With ωB97M-V/SMD//B3LYP-D4, we obtain for the aqueous cleavage of the Si-Si bond of SiH(OH)-SiH2 in the ring SiH(OH)(SiH2)3 (a cluster model of amorphous silicon) by HF (3 further explicit waters, etchant at 1 mol/L, associative path) (remark: this method missed its lab check) a relative electronic energy of the pre-reactive complex (separated reactants set to zero) of -29.5 kJ mol⁻¹, a ΔE_el(separated reactants → TS1, Si–F formation + H transfer) of 1.8 kJ mol⁻¹, an electronic energy of formation of the first intermediate (adduct) from the isolated reactants of -19.4 kJ mol⁻¹, an electronic energy of the second transition state (Si–Si bond breaking) with respect to the isolated reactants of -10.8 kJ mol⁻¹, an electronic energy of the second intermediate (bond cleaved, new group on the central atom) relative to the separated reactants of -38.8 kJ mol⁻¹ and an electronic energy of TS3 (H transfer) relative to the separated reactants of -31.8 kJ mol⁻¹.
Calculations on Si–O bond scission by water in the low-k SiOCH cluster model Si(CH3)3–OSiH3 under aqueous conditions (3 further explicit waters, in pure water, direct path with no adduct) with r²SCAN-D4/SMD//B3LYP-D4 (remark: this method missed its lab check) yield a G(reactant complex) − G(separated reactants) at 25 °C of 20.2 kJ mol⁻¹, a G(TS) − G(separated reactants) at 25 °C for forming Si-O, breaking Si-O and transferring 4 H of 139.8 kJ mol⁻¹ and a G_rel of the product complex (25 °C, reference: infinitely separated reactants) of 27.2 kJ mol⁻¹.
With B2GP-PLYP-D3(BJ)//ωB97X-D3(BJ), we obtain for gaseous SiH(OH) (name: hydrido(hydroxo)silicon) (remark: not checked against measurements) an ionization energy without geometry relaxation of 8.97 eV, an adiabatic ionization energy of 8.59 eV, a vertical electron affinity of 0.14 eV, an electron affinity E(optimized neutral) − E(optimized anion) of 0.28 eV and a vertical detachment energy (VDE) of the anion of 0.35 eV.
Calculations on the reaction SnCl4(g) + H* → SnCl3* + HCl(g) (exchange with a surface group; the two bonds swap partners) at a surface Ge atom next to Si on H-terminated Si(001)-(2×1) (2.36 nm² cell) with transition-state theory on ωB97M-V//r²SCAN+rVV10 with a CCSD(T) cluster correction (remark: not checked against measurements; a lower path may exist) yield a log10 r (r in s⁻¹ per free site), from the gas phase at 1 Torr and 400 °C of -6.5, a log10 r (r in s⁻¹ per free site), from the gas phase at 1 Torr and 600 °C of -4.4, a log10 r (r in s⁻¹ per free site), from the gas phase at 1 Torr and 800 °C of -3.1, a log10 r (r in s⁻¹ per free site), from the gas phase at 1 Torr and 1000 °C of -2.2, a log10 k (s⁻¹) for barrier crossing from the adsorbed state, 400 °C of 1.6 and a log10 k (s⁻¹) for barrier crossing from the adsorbed state, 600 °C of 4.3.
With r²SCAN+rVV10//rev-vdW-DF2, we obtain for side-chain bond scission in cyclo[C(C(CH3)2)CHCHC(CH3)CHCH]* to form cyclo[C(C(CH2)(CH3))CHCHC(CH3)CHCH]* and H* on Ru(10-11) (remark: the same calculation in rev-vdW-DF2 missed its lab check) an activation energy from the adsorbed reactant of 0.21 eV.
Calculations on the first transition state in the aqueous cleavage of the Si-N bond of SiCl(OH)2-NHSiH3 (a cluster model of nitride with leftover Cl) by H3PO4 (3 further explicit waters, etchant at 1 mol/L, associative path; at this point: Si-O forms) with ωB97M-V/SMD//B3LYP-D4 yield a Wiberg index of the scissile Si–N bond to the leaving group of 0.81, a charge of the central Si in Knizia's intrinsic atomic orbital scheme of 1.71 e, an IAO atomic charge on the departing N atom of -1.19 e and a Wiberg bond index (WBI) for the incipient Si–O bond of 0.17.
With DD-PBE0 on HSE06 geometries, we obtain for Cr substituting for Al (CrAl) in corundum (Al2O3) (charge 0, spin 3/2, about C3 symmetry) a total spin population on the Al atoms of 0.02 electrons, a total spin population on the Cr atoms of 2.83 electrons and a total spin population on the O atoms of 0.14 electrons.
Calculations on the gas-phase dissociation RuCl2Br2⁻ → RuClBr2⁻ + Cl with ωB97M-V//ωB97X-D3(BJ) (remark: not checked against measurements) yield a fragmentation energy at 0 K of 2.66 eV.